methyl-terminated OSG (SiCOH) with Me/Si ≈ 0.67 (Si27C18O45H54 cell), one Ne atom, at one cell's bottleneck, centred 1.91 Å from the nearest atom of the undisturbed glass, closest contact Ne to H 2.45 Å / rev-vdW-DF2 on r2SCAN+rVV10 geometries (remark: not checked against measurements; the glass is a bond-switching model; a lower path may be missing) / permeation energy barrier ΔE_perm (top of the easiest pathway through the glass, with the free gas as zero) 0.03 eV / percolation barrier for diffusion through the glass, measured from the deepest site 0.14 eV
gas-phase dissociation tBu-dad⁺ → (CH3)3CNCHCHNC(CH2)(CH3)2⁺ (rearranged) + H, parent molecule: 1,4-di-tert-butyl-1,4-diazabutadiene / ωB97M-V//ωB97X-D3(BJ) (remark: not checked against measurements; the ion is at best metastable) / dissociation energy D_0 0.47 eV
pristine Mo(110), surface Mo atom (bonded to 10 Mo, and to Br of the adsorbate; level with the adsorbate-free surface's top heavy atom; one of 2 alike) beside intact adsorbed HBr, coverage 0.89 per nm² / r2SCAN on r2SCAN+rVV10 geometries (remark: at best metastable, as a reacted form is lower) / net Bader charge of the molybdenum atom in the ground state 0.04 e / Q_Bader of Mo (final state, incl. core-hole charge) -0.39 e
gas-phase negative ion formation via e⁻ + CHBr2 → CHBr⁻ + Br / B2GP-PLYP-D3(BJ)//ωB97X-D3(BJ) (remark: not checked against measurements) / 0 K thermochemical threshold energy 1.56 eV
the reaction 2 Al(CH3CH(CH2)CH3)3(g) + RhCp(CO)2(g) → RhAl(s) + AlCp(g) + 6 CH3C(CH2)CH3(g) + 2 CO(g) + 3 H2(g) / ωB97M-V with measured sublimation enthalpies and rev-vdW-DF2's formation energy of the solid (remark: this method missed its lab check) / 298 K reaction enthalpy 2.87 eV
clean Al(110) surface after uptake of 4.4 H atoms/nm², removal of one surface atom as AlH3(g), 0.90 nm² cell / rev-vdW-DF2//r2SCAN+rVV10 (remark: not checked against measurements; a rebuilt layer, which a real surface needn't reach; an upper bound) / removal energy at the easiest site found, with any ligands taken from the surface 1.45 eV
wurtzite Al0.75Sc0.25N with Zr on 18.8% of the cation sites and compensating vacancies on 6.25% of the cation sites, stress-free, one quasi-random Al24Sc12Zr9N48 cell / PBEsol / open-circuit LA velocity along c, vL^D 7.23 km s⁻¹
amorphous phase of InGaZnO4 (270 K/ps quench), O atom (bonded to 1 In, 1 Ga and 2 Zn; 2.36 Å from the defect) at interstitial H (charge +1; as a hydroxyl; nearest metals Ga at 2.4 Å, Zn at 2.5 Å, Zn at 2.6 Å, In at 2.9 Å and Zn at 2.9 Å) / LAK on r2SCAN geometries (remark: such values missed their lab check; a learned potential made the glass; includes a lasting rearrangement of the glass) / C_Q(¹⁷O) 3.39 MHz
the second transition state in the aqueous cleavage of the Si-O bond of Si(OSiH3)F2-OSiH3 (a cluster model of SiO2) by water, 3 further explicit waters, in pure water, associative path; at this point: H transfer / ωB97M-V/SMD//B3LYP-D4 / Wiberg bond index of the Si–O bond to the leaving group 0.69 / IAO charge on the central Si atom 1.95 e / q_IAO(leaving O) -1.02 e
a shorted capacitor of tetragonal (P4mm) BaTiO3 (001) between Pt(001) electrodes, 16 cation planes thick, ending in TiO2 below and BaO above, fcc Pt strained to fit the film, abrupt single-domain model, polarized toward the top interface, planes counted from the interface that the polarization points away from / r2SCAN+rVV10 (remark: not checked against measurements) / out-of-plane polar offset Δz(cation–anion) at cation plane 1 0.07 Å / out-of-plane polar offset Δz(cation–anion) at cation plane 2 0.16 Å / out-of-plane polar offset Δz(cation–anion) at cation plane 3 0.16 Å / out-of-plane polar offset Δz(cation–anion) at cation plane 4 0.16 Å / out-of-plane polar offset Δz(cation–anion) at cation plane 5 0.16 Å / out-of-plane polar offset Δz(cation–anion) at cation plane 6 0.16 Å
attack of two HF molecules in water that cleaves the Si–O bond of Si(OH)2F-OSi(OH)3 (a molecular model of SiO2), 3 further explicit waters, etchant at 1 mol/L, its parts already together, associative path / ωB97M-V/SMD//B3LYP-D4 (remark: this method missed its lab check) / G_rel of the reactant complex (RC) at 25 °C, with the infinitely separated reactants set to zero 21.4 kJ mol⁻¹ / ΔG_TS1 referenced to the separate reactants (Si–F bond making and H transfer, T = 25 °C) 42.4 kJ mol⁻¹ / Gibbs free energy of the first intermediate (adduct) relative to the separated reactants at 25 °C 22.7 kJ mol⁻¹ / ΔG‡(TS2, H transfer) measured from the separated reactants at 25 °C 40.5 kJ mol⁻¹ / ΔG of the second intermediate vs. separated reactants (adduct, 25 °C) 39.0 kJ mol⁻¹ / ΔG(separated reactants → product complex) at 25 °C 3.5 kJ mol⁻¹
polar orthorhombic (Pca21) HfO2 with Ti on 6.25% of the cation sites, clamped to the polar phase's (111) plane at -1% biaxial strain, in its own lowest orientation, one quasi-random Hf30Ti2O64 cell / HSE06 on r2SCAN+rVV10 geometries (remark: not checked against measurements) / relative energy (polar Pca2_1 film = 0) 0.0 meV per formula unit
diamond cubic Si (Fd-3m), Al on Si's site next to interstitial O, charge 0, spin 1/2, about Cs symmetry, nucleus: Si with 4 Si at 2.35 to 2.36 Å, 5.74 Å from the atom with the most spin / DD-PBE0 on HSE06 geometries (remark: this charge is never the stable one; probably depends on the cell's size; sensitive to the k-mesh; the isotropic part lacks core polarization) / ²⁹Si a_iso -7.17 MHz / A_dip(²⁹Si) (A∥ = A_iso + 2A_dip) -1.97 MHz
α-cristobalite SiO2(101) with 4.9 single silanols per nm², reaction O-SiHCl2* + H → O-SiHCl* + HCl (ligand's removal by a hydrogen atom; following O-H* + SiHCl3 → O-SiHCl2* + HCl; the grafted Si is bonded to one O of the surface), 1.63 nm² cell / HSE06-D3(BJ)//r2SCAN+rVV10 with a CCSD(T) cluster correction (remark: not checked against measurements) / E(separated products) − E(separated reactants) 0.40 eV / energy change on going from infinitely separated reactants to surface-bound products, before any desorb 0.05 eV / energy of desorption of the volatile reaction product 0.36 eV
amorphous Al2O3 with 7.2×10¹⁴ OH/cm², reaction O-H* + MoOCl4 → O-MoOCl3* + HCl at a full inhibitor layer of bis(dimethylamino)dimethylsilane (bound by SiMe2(NMe2)2 + H* → SiC4H12N* + C2H7N; 1.8 per nm²), less one molecule per cell,, 1.11 nm² cell, gas at 10 Pa / transition-state theory on optB88-vdW//r2SCAN+rVV10 (remark: not checked against measurements; one patch of a glass that a learned potential made; the slab has a lower form; with estimated vibrations) / Arrhenius activation energy of the reaction from the adsorbed state at 400 °C 0.06 eV / log10 of the rate constant from the adsorbed state in s⁻¹ at 400 °C 12.8 / log10 of the reactive uptake coefficient at 400 °C 0.0
amorphous In-Zn oxide (In:Zn = 2:1), O atom (bonded to 1 In and 3 Zn; 2.84 Å from the defect) at an O vacancy holding two H (charge +2; as one H on metal and a hydroxyl; the missing O was bonded to 2 In and 2 Zn; nearest metals In at 2.0 Å, Zn at 2.1 Å, In at 2.7 Å, Zn at 3.3 Å and Zn at 3.4 Å) / r2SCAN (remark: such values missed their lab check; a learned potential made the glass) / C_Q(¹⁷O) -2.34 MHz / asymmetry parameter η of the electric field gradient tensor 0.49